Computed values

Task: estimate the r²SCAN result for Mn2HS in Cmcm, orthorhombic.
Answer: shear modulus μ 23 GPa and elastic modulus (E) 55 GPa

Task: estimate the r²SCAN result for Mn2PN3 in Cmc2_1, orthorhombic.
Answer: mean atomic volume 11.0 Å³ per atom